DFT results

Within ωB97M-V/SMD//B3LYP-D4, the aqueous oxidation of the Si-Si bond of SiHF-Si on an edge of a ten-atom cage cut from silicon and capped with H, as on a (100) face (a cluster model of silicon) by peracetic acid (3 more waters included explicitly, 1 mol dm⁻³ etchant, oxidation proceeds stepwise) (remark: this method missed its lab check; in ωB97M-V/SMD it lies below a neighboring minimum, so is no barrier from that side) is found to have an activation free energy ΔG‡ from the isolated reactants to TS1 at 25 °C (H transfer with formation of the Si-O bond) of 29.0 kJ/mol. the aqueous cleavage of the Si-Ge bond of SiH(GeH3)(SiH3)-GeH3 (a cluster model of SiGe) by HF (3 further explicit waters, etchant at 1 mol/L, associative path) was studied in PBE0-D3(BJ)/SMD//B3LYP-D4 (remark: this method missed its lab check; in ωB97M-V/SMD it lies below a neighboring minimum, so is no barrier from that side), where its ΔG(separated reactants → TS1) for Si-F formation with 2 H transfers at 25 °C equals 78.0 kJ/mol and its free energy of the H-transfer transition state TS3 relative to the isolated reactants at 25 °C equals 96.4 kJ/mol. Within PBE0-D3(BJ)/SMD//B3LYP-D4, Ge–Ge scission by HF in aqueous media (germanium modeled as the GeF$_{3}$–GeH$_{3}$ cluster) (explicit solvation by 3 further H2O, 1 mol dm⁻³ etchant, by an associative mechanism) (remark: this method missed its lab check; in ωB97M-V/SMD it lies below a neighboring minimum, so is no barrier from that side) is found to have an activation free energy ΔG‡ from the isolated reactants to TS1 at 25 °C (H transfer with formation of the Ge-F bond) of 28.3 kJ/mol. the aqueous cleavage of the Sb-O bond of Sb(OH)2-OSb(OH)2 (a cluster model of the native oxide of a III-V compound of Sb) by HF with H3O⁺ (associative reaction path, 1 M etchant as a preformed complex, 3 added explicit waters) was studied in ωB97M-V/SMD//B3LYP-D4 (remark: this method missed its lab check; no saddle was found, so a constrained structure stands in for it), where its activation free energy ΔG‡ from the isolated reactants to TS1 at 25 °C (H transfer with formation of the Sb-F bond) equals 18.2 kJ/mol and its G$_{rel}$ of the 3rd TS (Sb-O bond-breaking step, T = 25 °C, zero at isolated reactants) equals -5.7 kJ/mol. the aqueous cleavage of the Si-O bond of Si(CH3)2(OH)-OSi(OH)3 (a cluster model of a low-k organosilicate) by water (3 further explicit waters, in pure water, associative path) was studied in PBE0-D3(BJ)/SMD//B3LYP-D4 (remark: this method missed its lab check; in ωB97M-V/SMD it lies below a neighboring minimum, so is no barrier from that side), where its ΔG(separated reactants → TS1) for Si-O formation with 2 H transfers at 25 °C equals 109.7 kJ/mol and its G(TS2) − G(separated reactants) for H transfer at 25 °C equals 110.6 kJ/mol. Within ωB97M-V/SMD//B3LYP-D4, the aqueous cleavage of the Si-O bond of SiF2-O in the ring SiF2O(SiH2O) (a cluster model of strained SiO2) by water (pure water, 3 explicit water molecules added, via the associative pathway) (remark: this method missed its lab check; no saddle was found, so a constrained structure stands in for it; in ωB97M-V/SMD it lies below a neighboring minimum, so is no barrier from that side) is found to have a relative Gibbs energy of TS1 (Si-O formation, 25 °C, separated reactants taken as zero) of 23.9 kJ/mol. Within r2SCAN-D4/SMD//B3LYP-D4, the aqueous cleavage of the B-N bond of B(OH)2-NHB(NH2)2 (a cluster model of boron nitride) by water (pure water, 3 explicit water molecules added, via the associative pathway) (remark: this method missed its lab check; in ωB97M-V/SMD it lies below a neighboring minimum, so is no barrier from that side) is found to have a relative Gibbs energy of TS1 (B-O formation, 25 °C, separated reactants taken as zero) of 53.6 kJ/mol. the oxidation of the Ge–H bond in the Ge cluster model Ge(GeH$_{3}$)$_{2}$F-H by H$_{2}$O$_{2}$ in aqueous solution (3 more waters included explicitly, 1 mol dm⁻³ etchant, oxidation proceeds stepwise) was studied in LC-ωPBE-D3(BJ)/SMD//B3LYP-D4 (remark: this method missed its lab check; in ωB97M-V/SMD it lies below a neighboring minimum, so is no barrier from that side), where its ΔG(separated reactants → TS1) for Ge-O formation with 2 H transfers at 25 °C equals 64.1 kJ/mol. Within r2SCAN-D4/SMD//B3LYP-D4, the aqueous cleavage of the As-O bond of As(OH)2-OAs(OH)2 (a cluster model of the native oxide of a III-V compound of As) by F⁻ (explicit solvation by 3 further H2O, 1 mol dm⁻³ etchant, by an associative mechanism) (remark: this method missed its lab check; the vibrations don't confirm a saddle) is found to have a relative Gibbs energy of TS1 (As-F formation, 25 °C, separated reactants taken as zero) of 47.8 kJ/mol. the aqueous cleavage of the B-O bond of BF2-OSi(OH)3 (a cluster model of borosilicate glass) by HF2⁻ (3 further explicit waters, etchant at 1 mol/L, associative path) was studied in ωB97M-V/C-PCM//B3LYP-D4 (remark: this method missed its lab check; no saddle was found, so a constrained structure stands in for it), where its activation free energy ΔG‡ from the isolated reactants to TS1 at 25 °C (H transfer with formation of the B-F bond) equals 5.9 kJ/mol and its Gibbs free energy ΔG at 25 °C of the second transition state, involving cleavage of the B–O bond and 2 hydrogen transfers, referenced to infinitely separated reactants equals 46.3 kJ/mol. Within ωB97M-V/SMD//B3LYP-D4, the attack of aqueous NH$_{3}$ on SiH(SiH$_{3}$)$_{2}$–H (molecular model of Si) with Si–H bond rupture (3 extra explicit H2O, [etchant] = 1 M, direct route, no adduct) (remark: this method missed its lab check; no saddle was found, so a constrained structure stands in for it) is found to have a Gibbs energy at 25 °C of transition state 1 (Si–N formation with Si–H scission) with respect to the infinitely separated reactants of 163.2 kJ/mol. Within LC-ωPBE-D3(BJ)/SMD//B3LYP-D4, the attack of aqueous HF on GeH(SiH$_{3}$)F–H (molecular model of SiGe) with Ge–H bond rupture (explicit solvation by 3 further H2O, 1 mol dm⁻³ etchant, by an associative mechanism) (remark: this method missed its lab check; in ωB97M-V/SMD it lies below a neighboring minimum, so is no barrier from that side) is found to have a ΔG(separated reactants → TS1) for Ge-F formation with 2 H transfers at 25 °C of 36.7 kJ/mol. the aqueous-phase hydrolysis of the Si-O linkage by water in the Si(OSiH$_{3}$)$_{3}$-OSiH$_{3}$ cluster representing SiO$_{2}$ (pure water, 3 explicit water molecules added, via the associative pathway) was studied in LC-ωPBE-D3(BJ)/SMD//B3LYP-D4 (remark: this method missed its lab check; in ωB97M-V/SMD it lies below a neighboring minimum, so is no barrier from that side), where its relative Gibbs energy of TS1 (Si-O formation, 25 °C, separated reactants taken as zero) equals 62.3 kJ/mol, its G(TS2) − G(separated reactants) for H transfer at 25 °C equals 79.6 kJ/mol and its Gibbs free energy of TS3 (Si-O bond cleavage and H transfer) relative to the separated reactants at 25 °C equals 77.0 kJ/mol. the oxidative attack of peracetic acid on the Si–Ge bond of SiH$_{2}$(OH)–Ge(GeH$_{3}$)$_{3}$ (a cluster mimicking SiGe) in aqueous medium (3 more waters included explicitly, 1 mol dm⁻³ etchant, oxidation proceeds stepwise) was studied in r2SCAN-D4/SMD//B3LYP-D4 (remark: this method missed its lab check; in ωB97M-V/SMD it lies below a neighboring minimum, so is no barrier from that side), where its activation free energy ΔG‡ from the isolated reactants to TS1 at 25 °C (H transfer with formation of the Si-O bond) equals 56.6 kJ/mol and its G(TS2, 2 H transfers) − G(separated reactants) at 25 °C equals 47.4 kJ/mol. the aqueous cleavage of the B-O bond of [B(OH)F2-OSiH3]⁻ (a cluster model of borosilicate glass) by F⁻ (with 3 extra water molecules treated explicitly, 1 mol L⁻¹ etchant, via a dissociative pathway) was studied in LC-ωPBE-D3(BJ)/SMD//B3LYP-D4 (remark: this method missed its lab check; no saddle was found, so a constrained structure stands in for it; in ωB97M-V/SMD it lies below a neighboring minimum, so is no barrier from that side; continuum solvation is poor at so high a charge), where its Gibbs energy of the first transition state relative to the separated reactants (B-O breaks, 25 °C) equals 134.2 kJ/mol and its G(TS2) − ΣG(isolated reactants) for the B–F bond-forming step at 25 °C equals 132.1 kJ/mol. Ge-H scission by H2O (aq., Ge(SiH$_{3}$)(OH)$_{2}$-H cluster for SiGe) (pure water, 3 explicit water molecules added, via the associative pathway) was studied in ωB97M-V/C-PCM//B3LYP-D4 (remark: this method missed its lab check; in ωB97M-V/SMD it lies below a neighboring minimum, so is no barrier from that side), where its ΔG(separated reactants → TS1) for Ge-O formation with 2 H transfers at 25 °C equals 95.7 kJ/mol. attack of H$_{2}$O$_{2}$ on the oxidized zirconium nitride surface model Zr(OH)$_{3}$-NHZr(OH)$_{3}$ in water that cleaves Zr–N and leaves O–O intact (3 additional explicit H₂O, etchant at 1 mol L⁻¹, path starting with binding of the new group at the metal center) was studied in r2SCAN-D4/SMD//B3LYP-D4 (remark: this method missed its lab check; no saddle was found, so a constrained structure stands in for it; includes the metal's uptake of water; the metal may hold too few waters; forms with a further bridge, which can be much lower, were left out), where its relative Gibbs energy of TS1 (Zr-O formation, 25 °C, separated reactants taken as zero) equals -106.6 kJ/mol and its Gibbs free energy change at 25 °C on going from the separated reactants to transition state 4 (breaking of the Zr-N bond) equals -114.7 kJ/mol. Within r2SCAN-D4/SMD//B3LYP-D4, the aqueous cleavage of the Si-C bond of Si(OH)3-CH2Cl (a cluster model of a low-k film, as made or after a plasma) by water (3 further explicit waters, in pure water, associative path) (remark: this method missed its lab check; in ωB97M-V/SMD it lies below a neighboring minimum, so is no barrier from that side) is found to have a relative Gibbs energy of TS1 (Si-O formation, 25 °C, separated reactants taken as zero) of 53.7 kJ/mol. Within PBE0-D3(BJ)/SMD//B3LYP-D4, the aqueous cleavage of the Ge-Ge bond of GeH3-GeH3 (a cluster model of germanium) by water (direct reaction in pure water with 3 more waters included explicitly, no intermediate adduct) (remark: this method missed its lab check; no saddle was found, so a constrained structure stands in for it) is found to have a free energy of activation for step 1 (Ge-Ge bond rupture with Ge-O bond formation) relative to the separate reactants at 25 °C of 169.1 kJ/mol. Within r2SCAN-D4/SMD//B3LYP-D4, Ge–O bond cleavage in Ge(OH)F$_{2}$-OGe(OH)$_{3}$ (a cluster model of GeO$_{2}$) by OH⁻ in aqueous solution (explicit solvation by 3 further H2O, 1 mol dm⁻³ etchant, by an associative mechanism) (remark: this method missed its lab check; in ωB97M-V/SMD it lies below a neighboring minimum, so is no barrier from that side) is found to have a relative Gibbs energy of TS1 (Ge-O formation, 25 °C, separated reactants taken as zero) of -32.3 kJ/mol, a G(TS2) − G(separated reactants) for H transfer at 25 °C of -35.1 kJ/mol and a G$_{rel}$ of the 3rd TS (2 H transfers, T = 25 °C, separated reactants as reference) of -53.2 kJ/mol. F⁻-induced Ge-Ge bond breaking in GeH(GeH$_{3}$)F-GeH$_{3}$ (a germanium cluster model) in water (explicit solvation by 3 further H2O, 1 mol dm⁻³ etchant, by an associative mechanism) was studied in LC-ωPBE-D3(BJ)/SMD//B3LYP-D4 (remark: this method missed its lab check; no saddle was found, so a constrained structure stands in for it; in ωB97M-V/SMD it lies below a neighboring minimum, so is no barrier from that side), where its relative Gibbs energy of TS1 (Ge-F formation, 25 °C, separated reactants taken as zero) equals 33.5 kJ/mol. the aqueous cleavage of the Ge-O bond of GeCl3-OGeH3 (a cluster model of GeO2) by HF2⁻ (3 further explicit waters, etchant at 1 mol/L, associative path) was studied in ωB97M-V/SMD//B3LYP-D4 (remark: this method missed its lab check; no saddle was found, so a constrained structure stands in for it), where its relative Gibbs energy of TS1 (Ge-F formation, 25 °C, separated reactants taken as zero) equals 39.1 kJ/mol. F⁻-induced Ge-Ge bond breaking in GeH$_{2}$(OH)-GeH$_{3}$ (a germanium cluster model) in water (explicit solvation by 3 further H2O, 1 mol dm⁻³ etchant, by an associative mechanism) was studied in PBE0-D3(BJ)/SMD//B3LYP-D4 (remark: this method missed its lab check; no saddle was found, so a constrained structure stands in for it), where its relative Gibbs energy of TS1 (Ge-F formation, 25 °C, separated reactants taken as zero) equals 101.6 kJ/mol. the aqueous cleavage of the Ge-O bond of Ge(GeH3)3-OH (a cluster model of germanium) by F⁻ (3 further explicit waters, etchant at 1 mol/L, associative path) was studied in ωB97M-V/SMD//B3LYP-D4 (remark: this method missed its lab check; no saddle was found, so a constrained structure stands in for it), where its relative Gibbs energy of TS1 (Ge-F formation, 25 °C, separated reactants taken as zero) equals 62.6 kJ/mol. the aqueous cleavage of the Si-O bond of Si(OSiH3)2(OH)-OSiH3 (a cluster model of SiO2) by H2O2 (keeping its O-O bond) (3 further explicit waters, etchant at 1 mol/L, associative path) was studied in ωB97M-V/C-PCM//B3LYP-D4 (remark: this method missed its lab check; in ωB97M-V/SMD it lies below a neighboring minimum, so is no barrier from that side), where its activation free energy ΔG‡ from the isolated reactants to TS1 at 25 °C (H transfer with formation of the Si-O bond) equals 80.2 kJ/mol. Within DLPNO-CCSD(T)/CBS//B3LYP-D4 plus ωB97M-V/SMD solvation, the aqueous cleavage of the Si-Si bond of SiH2(SiH3)-SiH3 (a cluster model of silicon) by water (helped by F⁻) (3 further explicit waters, etchant at 1 mol/L, direct path with no adduct) (remark: this method missed its lab check; no saddle was found, so a constrained structure stands in for it) is found to have a first-step activation free energy measured from the separated reactants (Si–O formation with Si–Si scission and H transfer, 25 °C) of 120.9 kJ/mol. the aqueous cleavage of the Si-Si bond of SiH2(OH)-SiH2CH3 (a cluster model of carbon-doped silicon) by F⁻ (3 further explicit waters, etchant at 1 mol/L, associative path) was studied in ωB97M-V/C-PCM//B3LYP-D4 (remark: this method missed its lab check; no saddle was found, so a constrained structure stands in for it), where its relative Gibbs energy of TS1 (Si-F formation, 25 °C, separated reactants taken as zero) equals 46.0 kJ/mol. Within LC-ωPBE-D3(BJ)/SMD//B3LYP-D4, the aqueous-phase oxidation of GeH$_{2}$(SiH$_{3}$)-SiH$_{3}$ (a model cluster for SiGe) with H$_{2}$O$_{2}$ at the Ge-Si bond (3 more waters included explicitly, 1 mol dm⁻³ etchant, oxidation proceeds stepwise) (remark: this method missed its lab check; in ωB97M-V/SMD it lies below a neighboring minimum, so is no barrier from that side) is found to have a ΔG(separated reactants → TS1) for Si-O formation with 2 H transfers at 25 °C of 101.1 kJ/mol. the oxidation by the HO$_{2}$⁻ anion in water of the Si-Ge bond in a Si(OSiH$_{3}$)$_{3}$-GeH$_{3}$ cluster representing SiGe with a native oxide layer (3 more waters included explicitly, 1 mol dm⁻³ etchant, oxidation proceeds stepwise) was studied in PBE0-D3(BJ)/SMD//B3LYP-D4 (remark: this method missed its lab check; no saddle was found, so a constrained structure stands in for it), where its relative Gibbs energy of TS1 (Si-O formation, 25 °C, separated reactants taken as zero) equals 37.0 kJ/mol. Within ωB97M-V/SMD//B3LYP-D4, the aqueous cleavage of the Ge-Si bond of Ge(OSiH3)3-SiH3 (a cluster model of SiGe under its native oxide) by F⁻ (explicit solvation by 3 further H2O, 1 mol dm⁻³ etchant, by an associative mechanism) (remark: this method missed its lab check; no saddle was found, so a constrained structure stands in for it; in ωB97M-V/SMD it lies below a neighboring minimum, so is no barrier from that side) is found to have a relative Gibbs energy of TS1 (Ge-F formation, 25 °C, separated reactants taken as zero) of 27.9 kJ/mol. Ge-H cleavage in Ge(GeH$_{3}$)F$_{2}$-H by F⁻ (Ge cluster model, aqueous) (explicit solvation by 3 further H2O, 1 mol dm⁻³ etchant, by an associative mechanism) was studied in ωB97M-V/C-PCM//B3LYP-D4 (remark: this method missed its lab check; no saddle was found, so a constrained structure stands in for it; in ωB97M-V/SMD it lies below a neighboring minimum, so is no barrier from that side), where its relative Gibbs energy of TS1 (Ge-F formation, 25 °C, separated reactants taken as zero) equals 38.1 kJ/mol. the aqueous-phase oxidation of GeH$_{2}$(OH)-TeGeH$_{3}$ (a model cluster for GeTe) with Br$_{2}$ at the Ge-Te bond (3 more waters included explicitly, 1 mol dm⁻³ etchant, oxidation proceeds stepwise) was studied in ωB97M-V/SMD//B3LYP-D4 (remark: this method missed its lab check; in ωB97M-V/SMD it lies below a neighboring minimum, so is no barrier from that side), where its relative Gibbs energy of TS1 (Te-Br formation, 25 °C, separated reactants taken as zero) equals 28.0 kJ/mol.